First-principles data

At the MS0 level, a neutral Cr vacancy (site 1 of 2) in Sn2Cr3Se8 (space group C2/m) (26-atom cell) shows a density of states within about 0.4 eV of the Fermi level of 0.354 states/eV per atom, a spin polarisation near the Fermi level of 29.51 %, a net spin moment of the cell of 13.98 μB and a largest spin moment on one atom of 3.044 μB.
At the HSE12s level, W-site Ta (Ta_W) in Nb5WC3 (space group P3m1, no. 156) (1 in 4) shows a density of states within about 0.4 eV of the Fermi level of 0.298 states/eV per atom.